Calculations on diffusion of the Ni self-interstitial along the Σ5 (310)[001] symmetric tilt grain boundary in CsCl-type NiAl with RPBE (remark: not checked against measurements) yield a ΔE_m ([001]) of 1.20 eV.